crystal  method  remark  result
one Nb adatom at the A step of Ru(0001), the step with a square microfacet  transition-state theory on RPBE with PBEsol's prefactor  the same calculation in r2SCAN+rVV10 missed its lab check on barriers; the prefactor is assumed, and may be tenfold off  rate per path of descending the step by exchange (25 °C) 3.6e+07 s⁻¹; rate per path of descending the step by exchange (100 °C) 3.4e+08 s⁻¹; rate per path of descending the step by exchange (250 °C) 4.5e+09 s⁻¹; rate per path of descending the step by exchange (400 °C) 1.9e+10 s⁻¹
one Sn adatom at the A step of Zn(0001), the step with a square microfacet  transition-state theory on r2SCAN+rVV10  this method missed its lab check on barriers; the prefactor is assumed, and may be tenfold off; only a scale, as the barrier is under 3 kT  rate per path of descending the step by exchange (25 °C) 5.8e+11 s⁻¹; rate per path of descending the step by exchange (100 °C) 7.5e+11 s⁻¹; rate per path of descending the step by exchange (250 °C) 1e+12 s⁻¹; rate per path of descending the step by exchange (400 °C) 1.2e+12 s⁻¹
single Nb adatom at a close-packed step of fcc Co(100)  transition-state theory on r2SCAN+rVV10 with RPBE's prefactor  this method missed its lab check on barriers; the adatom is metastable, as it's lower once it enters or rearranges the surface; the prefactor is assumed, and may be tenfold off  rate per path of descending the step by exchange (25 °C) 50000 s⁻¹; rate per path of descending the step by exchange (100 °C) 1.7e+06 s⁻¹; rate per path of descending the step by exchange (250 °C) 8.8e+07 s⁻¹; rate per path of descending the step by exchange (400 °C) 8e+08 s⁻¹
a single Cr adatom at a B step (with a triangular microfacet) of Pd(111)  transition-state theory on RPBE with PBEsol's prefactor  the same calculation in r2SCAN+rVV10 missed its lab check on barriers; the adatom is metastable, as it's lower once it enters or rearranges the surface; the slab's magnetism may be an artefact; the prefactor is assumed, and may be tenfold off  rate per path of descending the step by exchange (25 °C) 9.9e+09 s⁻¹; rate per path of descending the step by exchange (100 °C) 2.9e+10 s⁻¹; rate per path of descending the step by exchange (250 °C) 1e+11 s⁻¹
individual Mo adatom at the Mg(0001) B-step with triangular microfacets  transition-state theory on r2SCAN+rVV10  this method missed its lab check on barriers; the adatom is metastable, as it's lower once it enters or rearranges the surface; functionals disagree on its spin; the prefactor is assumed, and may be tenfold off; only a scale, as the barrier is under 3 kT  rate per path of descending the step by exchange (25 °C) 4.2e+11 s⁻¹; rate per path of descending the step by exchange (100 °C) 5e+11 s⁻¹; rate per path of descending the step by exchange (250 °C) 6.1e+11 s⁻¹; rate per path of descending the step by exchange (400 °C) 6.8e+11 s⁻¹
individual In adatom at the Al(111) B-step with triangular microfacets  transition-state theory on RPBE with r2SCAN+rVV10's prefactor  the same calculation in r2SCAN+rVV10 missed its lab check on barriers; the prefactor is assumed, and may be tenfold off  rate per path of descending the step by exchange (25 °C) 3.8e+08 s⁻¹; rate per path of descending the step by exchange (100 °C) 1.9e+09 s⁻¹; rate per path of descending the step by exchange (250 °C) 1.1e+10 s⁻¹; rate per path of descending the step by exchange (400 °C) 3.1e+10 s⁻¹